DFT results

| compound | case | method | remark | final-state energy relative to the isolated neutral dangling bond and gas-phase NH$_3$ [eV] |
|---|---|---|---|---|
| Si dangling bond back-bonded to three O atoms near the interface of SiO$_2$ on Si$_{0.75}$Ge$_{0.25}$(001) strained to Si | 3.6 Å into the amorphous SiO2 from interface 2, total charge 0, reaction: Si• + NH3 → Si-NH2 + H | RPBE | one path at one site in one model; the bonds that change differ from those named; an end point may not be fully relaxed; the products have a lower arrangement; not checked against measurements | 0.44 |
| Si dangling bond back-bonded to three O atoms near the interface of SiO$_2$ on Si$_{0.5}$Ge$_{0.5}$(001) strained to Si | 3.6 Å into the amorphous SiO2 from interface 2, total charge 0, reaction: Si• + NH3 → Si-NH2 + H | LC-ωPBE | one path at one site in one model; the bonds that change differ from those named; an end point may not be fully relaxed; the products have a lower arrangement; not checked against measurements | -0.08 |